Formula & Symmetry & Functional & Result \\
\hline
Pt3Rh3Mo2 & Pm, no. 6 & DFT-r2SCAN & computed SOC-corrected band gap 0.00 eV \\
PuHgLi2Cl8 & P2/m, no. 10 & r2SCAN+U & cell volume per atom 25.2 Å^3/atom \\
PaCa2Na3O6 & C2/m, no. 12 & DFT-r2SCAN & cell volume per atom 14.0 Å^3/atom \\
LaOSe & I4/mmm, no. 139 & DFT-r2SCAN & cell volume per atom 21.6 Å^3/atom \\